Calculated properties

Compound & Symmetry & Method & Remark & Result \\
\hline
KCuS & #63 & r²SCAN+D3(BJ)-ATM & doubtful & hole eff. mass (directional harmonic avg.) 1.132 m_0 \\
BaAgSbSe3 & P21/m & r2SCAN meta-GGA & doubtful & hole eff. mass (directional harmonic avg.) 0.935 m_0 \\
TlSeO$_{3}$F & #11 & DFT-LDA & - & hole eff. mass (directional harmonic avg.) 1.479 m_0 \\
PbMgSSe & #12 & GGA-PBEsol & - & hole eff. mass (directional harmonic avg.) 0.655 m_0; shear modulus (VRH average) 30.91 GPa; isotropic Young's modulus in the Voigt–Reuss–Hill (VRH) scheme 79.53 GPa; Voigt-Reuss-Hill Poisson ratio ν$_{VRH}$ 0.286; longitudinal wave speed c$_{L}$ in a polycrystal 4.076 km/s \\
CdBi$_{2}$HfO$_{6}$ & #146 & r²SCAN+D3(BJ)-ATM & doubtful & hole eff. mass (directional harmonic avg.) 1.883 m_0 \\
Ca$_{3}$Al$_{2}$Te$_{6}$ & #146 & r²SCAN+D4 & - & hole eff. mass (directional harmonic avg.) 1.225 m_0 \\
Mg$_{2}$CdHgSe$_{4}$ & #121 & GGA-PBEsol & - & hole eff. mass (directional harmonic avg.) 0.261 m_0; shear modulus (VRH average) 14.67 GPa; isotropic Young's modulus in the Voigt–Reuss–Hill (VRH) scheme 40.02 GPa; elastic modulus C$_{11}$ 61.77 GPa; elastic modulus C$_{12}$ 44.48 GPa; elastic modulus C$_{13}$ 43.26 GPa \\
NaCa2AgBr6 & R3 & r²SCAN+D3(BJ)-ATM & doubtful & hole eff. mass (directional harmonic avg.) 3.466 m_0 \\